amorphous In-Ga-Zn-O (In:Ga:Zn = 2:1:3), Zn atom (bonded to 4 O; 3.85 Å from the defect) at an O vacancy holding two H (charge 0; as two H on metals; the missing O was bonded to 4 In; nearest metals In at 2.2 Å, In at 2.3 Å, In at 2.4 Å, In at 2.8 Å and Zn at 3.0 Å); HSE06 on r²SCAN geometries (remark: such values missed their lab check; a learned potential made the glass); ⁶⁷Zn quadrupolar coupling constant C_Q -14.7 MHz
amorphous Ga-Zn oxide (Ga:Zn = 1:1), Zn atom (bonded to 4 O; 3.81 Å from the defect) at an O vacancy (charge +2; the missing O was bonded to 2 Ga and 1 Zn; nearest metals Zn at 2.0 Å, Ga at 2.2 Å, Ga at 2.9 Å, Zn at 3.3 Å and Ga at 3.5 Å); LAK on r²SCAN geometries (remark: such values missed their lab check; a learned potential made the glass; the sign means little, as η is near 1); ⁶⁷Zn quadrupolar coupling constant C_Q 22.2 MHz
amorphous oxide of Ga and Zn in the atomic ratio 2:1, Zn atom (bonded to 4 O; 3.06 Å from the defect) at interstitial H (charge +1; as a hydroxyl; nearest metals Zn at 2.4 Å, Ga at 2.4 Å, Ga at 2.5 Å, Zn at 2.6 Å and Ga at 2.7 Å); r²SCAN (remark: such values missed their lab check; a learned potential made the glass); ⁶⁷Zn quadrupolar coupling constant C_Q -9.8 MHz; EFG asymmetry parameter η 0.59
amorphous oxide of Ga and Zn in the atomic ratio 1:2, Zn atom (bonded to 4 O; 3.89 Å from the defect) at an O vacancy (charge +2; the missing O was bonded to 1 Ga and 2 Zn; nearest metals Zn at 2.1 Å, Zn at 2.1 Å, Ga at 2.5 Å, Zn at 2.9 Å and Zn at 3.3 Å); LAK on r²SCAN geometries (remark: such values missed their lab check; a learned potential made the glass; includes a lasting rearrangement of the glass); ⁶⁷Zn quadrupolar coupling constant C_Q -26.3 MHz